- amorphous HfO2 with 6.7 OH per nm², reaction [C2H3O2]* + HfCp(OMe)3 → OMe* + [C2H3O2]Hf(C5H5)(OMe)2* (HfCp(OMe)3 = (cyclopentadienyl)trimethoxohafnium) at a full inhibitor layer of acetic acid (bound by AcOH + OH* → C2H3O2* + H2O; 6.7 per nm²), less one molecule per cell,, 1.19 nm² cell: r2SCAN+rVV10 (remark: not checked against measurements; a higher saddle may lie on the way; an unconfirmed saddle; one patch of a glass that a learned potential made) E_TS − E(separated reactants) 0.31 eV, E_a from the adsorbed state 1.21 eV
- bare TiN(100), reaction [C2H6N]* + Mo(cht)(CO)3 → [C2H6N]Mo(cht)(CO)2* + CO (Mo(cht)(CO)3 = tricarbonyl(cycloheptatriene)molybdenum) at a full inhibitor layer of bis(dimethylamino)dimethylsilane (bound by SiMe2(NMe2)2 → SiC4H12N* + C2H6N*; 1.1 per nm²), less one molecule per cell,, 1.78 nm² cell: optB88-vdW//r2SCAN+rVV10 (remark: not checked against measurements; a spectator ligand has slipped on or left its metal; an unconfirmed saddle; other bonds change too) E_TS − E(separated reactants) 0.75 eV, E_a from the adsorbed state 2.67 eV
- amorphous SiO₂ surface bearing 4.1 OH groups per nm², reaction O-H* + Mo(MeCp)(CO)2(NO) → O-Mo(CO)2(NO)* + MeCpH (Mo(MeCp)(CO)2(NO) = dicarbonyl(methylcyclopentadienyl)(nitrosyl)molybdenum) at a full inhibitor layer of bis(dimethylamino)dimethylsilane (bound by SiMe2(NMe2)2 + H* → SiC4H12N* + C2H7N; 2.1 per nm²), 1.45 nm² of surface per supercell: ωB97M-V//r2SCAN+rVV10 (remark: not checked against measurements; from a constrained structure, not a true saddle; one patch of a glass that a learned potential made; the slab has a lower form) E_TS − E(separated reactants) 0.95 eV, E_a from the adsorbed state 1.80 eV, TS energy on the inhibited surface relative to that on the uninhibited surface, each at its best site 0.22 eV
- clean Ru(0001), reaction [C12H28NSi]* + HfCl4 → Cl* + [C12H28NSi]HfCl3* at a full inhibitor layer of (dimethylamino)dimethyl(octyl)silane (bound by SiMe2(nOct)(NMe2) → SiC12H28N* + ½ H2; 1.9 per nm²), 1.57 nm² of surface per supercell: optB88-vdW//r2SCAN+rVV10 (remark: not checked against measurements; an unconfirmed saddle) E_TS − E(separated reactants) 0.25 eV, E_a from the adsorbed state 1.17 eV
- clean Cu(100), reaction HfCp(NMe2)3 → Hf(C5H5)(NMe2)2* + NMe2* (HfCp(NMe2)3 = (cyclopentadienyl)tris(dimethylamido)hafnium), 1.01 nm² of surface per supercell: rev-vdW-DF2//r2SCAN+rVV10 (remark: r2SCAN+rVV10 missed its lab check on barriers; crowded by its periodic images) E_TS − E(separated reactants) -0.48 eV
- clean W(110), reaction Hf(NMe2)4 → C8H23HfN4* + H* (by C-H scission; Hf(NMe2)4 = tetrakis(dimethylamido)hafnium) at a full inhibitor layer of butylsilane (bound by SiH3(nBu) → SiC4H11* + ½ H2; 4.7 per nm²), 1.48 nm² of surface per supercell: rev-vdW-DF2//r2SCAN+rVV10 (remark: not checked against measurements) E_TS − E(separated reactants) 2.33 eV, E_a from the adsorbed state 2.87 eV, TS energy on the inhibited surface relative to that on the uninhibited surface, each at its best site 5.37 eV
- amorphous Al2O3 with 7.2 OH per nm², reaction [C2H3O2]* + MoO2(acac)2 → acac* + [C2H3O2]MoO2(acac)* (MoO2(acac)2 = bis(acetylacetonato)dioxomolybdenum) at a full inhibitor layer of acetic acid (bound by AcOH + OH* → C2H3O2* + H2O; 5.4 per nm²), less one molecule per cell,, 1.11 nm² cell: HSE06-D3(BJ)//r2SCAN+rVV10 (remark: not checked against measurements; from a constrained structure, not a true saddle; one patch of a glass that a learned potential made; the reference layer relaxed to a lower form; the slab has a lower form) E_TS − E(separated reactants) 1.27 eV, E_a from the adsorbed state 2.48 eV